First-principles data

* Ge10SiC (#8), neutral vacancy on the Ge sublattice (site 4 of 10), 36-atom simulation cell, with respect to the elemental phases: DFT-r2SCAN formation energy 2.6 eV
* RuRh2Pt (#119), neutral Pt antisite on the Ru site, 32-atom simulation cell, with respect to the elemental phases: PET-MAD-S 1.6 (machine-learned potential) formation energy -0.4 eV
* Pb7Se3Te4 (#1), neutral vacancy on the Te sublattice (site 1 of 4), 42-atom simulation cell, with respect to the elemental phases: DFT (LDA) (remark: doubtful: it includes the strain energy of another functional's geometry) formation energy 2.4 eV
* NbSnS2Se2 (#164), neutral S antisite on the Se site, 24-atom simulation cell, with respect to the elemental phases: HSE06+D3(BJ) (remark: doubtful: it includes the strain energy of another functional's geometry) formation energy -0.3 eV